At the r2SCAN-D4//ωB97X-D3(BJ) level, the gas-phase dissociative electron attachment e⁻ + CF3OCF=CF2 → CF2CFO + CF3⁻ (parent molecule: perfluoro(methyl vinyl ether)) (remark: not checked against measurements) shows an E_th (thermochemical, 0 K) of 0.45 eV.